DFT results

Q: What does PBE0-D3(BJ)//ωB97X-D3(BJ) give for F-atom loss on electron ionization of gaseous CF3 (products: CF2⁺ + F + 2 e⁻) (remark: not checked against measurements)?
A: The thermodynamic threshold energy at 0 K is 14.99 eV.

Task: estimate the RPBE + transition-state theory with a kT/h prefactor result for an Al dangling bond (backed by three N) near the interface of Si3N4 on the polar faces of Al0.25Ga0.75N (0.7 Å into the Al0.25Ga0.75N from interface 1, the metal face, (0001), of Al0.25Ga0.75N against Si3N4, total charge 0, reaction: Al• + H2 → Al-H + H) (remark: one path at one site in one model; the H2 is bound to the site; the released atom ends up bonded, not free; not checked against measurements).
Answer: log10 of the forward rate constant (s⁻¹) from the ZPE-corrected barrier at 125 °C 6.2, log10 of the forward rate constant (s⁻¹) from the ZPE-corrected barrier at 400 °C 9.2, log10(k_reverse [s⁻¹]) at 125 °C, incl. ZPE -0.6 and log10(k_reverse [s⁻¹]) at 400 °C, incl. ZPE 5.2

Task: estimate the PBE0-D3(BJ) result for the gas-phase reaction Al(NHtBu)3 → Al(NH2)(NHtBu)2 + Me2C=CH2 (remark: not checked against measurements).
Answer: ΔH_rxn at 298 K 60.9 kJ mol⁻¹ and entropy change of the reaction at 298 K and 1 bar 204 J/(mol K)

Q: What does DFT (r2SCAN) give for the H interstitial neighboring Na substituting for Mg in MgO (Fm-3m) (in its lowest form at each charge) (remark: not checked against measurements)?
A: The defect relaxation volume for q = 0 is 8.0 Å^3, the (dE_f/dε_∥)_min over orientations, (001) biaxial strain, tension positive, q = 0 is -125 meV/%, the (dE_f/dε_∥)_max over orientations, (001) biaxial strain, tension positive, q = 0 is -111 meV/%, the rate of change of the formation energy with uniaxial-stress tensile strain along [110], q = 0, lowest value over orientations is -73 meV/% and the strain sensitivity of the defect formation energy under [110] uniaxial tensile stress, signed maximum over orientations (q = 0) is -33 meV/%.

Q: What does r2SCAN+rVV10 give for monoclinic (P21/c) HfO2 with Be on 6.25% of the cation sites and compensating vacancies on 3.12% of the O sites (stress-free, one quasi-random Hf30Be2O62 cell)?
A: The mean Born effective charge on Be atoms is 1.99 e, the mean Born effective charge on Hf atoms is 5.05 e and the mean Born effective charge on O atoms is -2.51 e.

Q: What does HSE06-D3(BJ)//r2SCAN+rVV10 give for the reaction [C4H9S]* + Ru(tmm)(CO)3 → [C4H9S]Ru(tmm)(CO)2* + CO (Ru(tmm)(CO)3 = tricarbonyl(trimethylenemethane)ruthenium) at a full inhibitor layer of butanethiol (bound by BuSH + OH* → C4H9S* + H2O; 5.2 per nm²), less one molecule per cell, on a-InGaZnO4 slab with 6.9 surface OH per nm² (1.16 nm² cell) (remark: not checked against measurements; an unconfirmed saddle; one patch of a glass that a learned potential made; the slab has a lower form)?
A: The ETS − E(separated reactants) is 1.84 eV and the surface reaction barrier starting from the adsorbed state is 2.33 eV.

Q: What does HSE06-D3(BJ) on r2SCAN+rVV10 geometries give for PtSe2 on HfSe2 (antiparallel heterobilayer, AbC BaC stacking) (sites lettered from the bottom, anions in capitals, strained to a common lattice) (remark: not checked against measurements)?
A: The out-of-plane potential difference (top minus bottom, in vacuum) is -159.5 mV.

Task: estimate the optB88-vdW//rev-vdW-DF2 result for the reaction OH* → H* + O* on Si-terminated MnP-type RhSi(011) (axes b < a < c) (remark: the same calculation in rev-vdW-DF2 missed its lab check).
Answer: activation barrier relative to the adsorbed reactant 1.54 eV

Task: estimate the DFT (r2SCAN) result for the H interstitial neighboring C substituting for O in alpha-quartz SiO2 (P3221) (net spin 0 μB at charge +1 and 1 μB at charge 0) (remark: such values missed their lab check).
Answer: E_rel (q = +1, from the q = 0 geometry) 0.89 eV, Huang–Rhys factor for lattice relaxation after the charge-state change 0 → +1, evaluated in charge state +1 17, effective vibrational energy ħΩ of the charge +1 state along the +1/0 configuration coordinate 39 meV, E_rel (q = 0, from the q = +1 geometry) 1.01 eV, Huang–Rhys factor for lattice relaxation after the charge-state change +1 → 0, evaluated in charge state 0 18 and effective vibrational energy ħΩ of the charge 0 state along the +1/0 configuration coordinate 44 meV

Task: estimate the transition-state theory on rev-vdW-DF2//r2SCAN+rVV10 result for the reaction [C2H5O]* + Hf(NMe2)4 → NMe2* + [C2H5O]Hf(NMe2)3 (Hf(NMe2)4 = tetrakis(dimethylamido)hafnium) at a full inhibitor layer of ethanol (bound by EtOH → C2H5O* + ½ H2; 6.7 per nm²), less one molecule per cell, on bare TiN(100) surface (1.78 nm² cell, gas at 10 Pa) (remark: not checked against measurements; other bonds change too; with estimated vibrations).
Answer: lg(k_rev/s⁻¹), T = 250 °C -8.8

Q: What does RPBE ΔSCF on r2SCAN+rVV10 geometries give for an F atom (in C4F5; bonded to C; F-C 1.37 Å; one of 4 alike) of reacted hexafluorobutadiene (split into F (on Ir) and C4F5 (on Ir and O)) on Ir(111)-(2×2) with 0.25 ML of O in fcc sites (coverage 0.98 per nm²) (remark: its lab check passed, but had no case like this; other products may be lower)?
A: The F 1s BE (vs. EF, one-point calibration to experiment) is 685.18 eV.

Task: estimate the transition-state theory on optB88-vdW//r2SCAN+rVV10 result for the reaction HfCpCl3 → Hf(C5H5)Cl2* + Cl* (HfCpCl3 = trichloro(cyclopentadienyl)hafnium) on pristine C54-TiSi2(001) (1.57 nm² cell, gas at 10 Pa) (remark: r2SCAN+rVV10 missed its lab check on sticking probabilities; an upper limit; no saddle was found; the slab has a lower form).
Answer: log10 of the reaction probability per impingement at T = 250 °C 0.0

Task: estimate the DFT (PBEsol) result for amorphous-phase Ta36Si54N10 (melt-quenched) (remark: a learned potential made the glass).
Answer: N–N distance of closest approach 2.49 Å, shortest d(N–Ta) 1.98 Å, shortest d(N–Si) 1.75 Å, Ta–Ta distance of closest approach 2.75 Å, shortest d(Ta–Si) 2.44 Å and Si–Si distance of closest approach 2.26 Å

Task: estimate the HSE06-D3(BJ) on r2SCAN+rVV10 geometries result for an individual CO molecule on an unsupported, one-atom-thick h-BN membrane perforated by removing one six-atom ring, with each of the 6 rim atoms bonded to one hydrogen atom (in its physisorption well on the way out).
Answer: calculated Γ-point energy gap Eg in a supercell with 72 sheet atoms 5.12 eV

Task: estimate the one-shot HSE06 on r2SCAN+rVV10 orbitals and geometries result for a free-standing (110) slab of tetragonal (P42/nmc) HfO2 with 6 cation layers (indexed on a 3.6 × 3.6 × 5.2 Å cell, at +1.5% biaxial strain, bare, held to its symmetry) (remark: not checked against measurements; keeps its phase only while its symmetry is held; the k-mesh can miss a band edge).
Answer: ionisation energy (mean of both faces) 8.06 eV, electron affinity χ (two-surface average) 3.02 eV and calculated energy gap (counting any surface states) 5.0 eV

Task: estimate the scalar-relativistic PBE0 result for a neutral Ar atom interacting with a neutral Ge atom in vacuum (lowest electronic state found, spin-unrestricted) (remark: unlike r2SCAN's).
Answer: number of unpaired electrons (nα − nβ) at r = 0.5 Å 2

Q: What does DD-RSH-CAM give for the P interstitial in rhombohedral InSe (remark: a lower state may be missing; this method missed its lab check)?
A: The (+/0) charge transition level above the VBM is 0.53 eV, the donor ionization energy (+/0) is 0.92 eV, the acceptor ionization energy (0/-) is 0.82 eV and the (0/-) charge transition level below the CBM is 0.63 eV.

Task: estimate the r2SCAN+rVV10 result for polar orthorhombic (Pca21) ZrO2 with Sr on 3.12% of the cation sites and compensating vacancies on 1.56% of the O sites (stress-free, one quasi-random Zr31SrO63 cell) (remark: not checked against measurements).
Answer: lattice parameter a 5.281 Å, lattice constant b 5.066 Å and unit-cell dimension along the c axis 5.106 Å

Q: What does LAK on r2SCAN geometries give for a Zn atom (bonded to 4 O at 1.86 to 2.05 Å) in amorphous InZnO_x (In/Zn = 1/1) (defect-free, quenched sample 1) (remark: such values missed their lab check; a learned potential made the glass)?
A: The ⁶⁷Zn quadrupolar coupling constant C_Q is -18.5 MHz.

Task: estimate the optB88-vdW//rev-vdW-DF2 result for the CHCHCHCHCC* + O* → CCHCHCHCC* + OH* step on the (111) surface of Mo (remark: not checked against measurements).
Answer: surface reaction energy ΔE, each adsorbate in its own cell 0.04 eV

Task: estimate the transition-state theory on rev-vdW-DF2//r2SCAN+rVV10 result for the reaction HfCpCl3 → Hf(C5H5)Cl2* + Cl* (HfCpCl3 = trichloro(cyclopentadienyl)hafnium) at a full inhibitor layer of acetylacetone (enol) (bound by Hacac → C5H7O2* + ½ H2; 2.7 per nm²), less one molecule per cell, on W (110), bare (1.48 nm² cell, gas at 10 Pa) (remark: not checked against measurements; with estimated vibrations).
Answer: Ea(from adsorbed state, 250 °C) in the Arrhenius rate law 0.39 eV, log10 of the surface reaction rate constant relative to the adsorbed state, k in s⁻¹, T = 250 °C 9.4, lg(k_rev/s⁻¹), T = 250 °C 11.1 and log10 of the forward turnover frequency in s⁻¹ at 250 °C, neglecting the reverse reaction 4.1

Q: What does r2SCAN+rVV10 give for NH2 adsorbed on amorphous Si2N2O with 1.7 NH2, 3.4 OH and 3.4 NH per nm² (coverage 0.85 per nm², intact) (remark: one small patch, and a learned potential made the glass; the surface is metastable, as it has a lower form; a bond of the surface opens)?
A: The shortest interfacial N-Si bond, adsorbate N to substrate Si is 1.70 Å, the minimum H-bond length, adsorbate N-H···O (H···acceptor distance) is 2.12 Å and the largest-magnitude change in N-H bond length on adsorption (signed) is -0.019 Å.

Q: What does PBE0-D3(BJ) give for the gas-phase reaction Te(OEt)2 → TeH(OEt) + MeCHO (remark: not checked against measurements)?
A: The one-step enthalpic barrier at 298 K is 171.7 kJ mol⁻¹ and the single-step entropy of the transition state relative to the reactants at 298 K and 1 bar is 2 J/(mol K).

Task: estimate the dielectric-dependent range-separated hybrid r2SCAN result for Re-for-Mo substitution in a freestanding 2H-phase MoTe2 monolayer.
Answer: stable defect charge q (EF = midgap) 1 e, stable charge state, max. 1 e and lowest accessible stable charge state q -1 e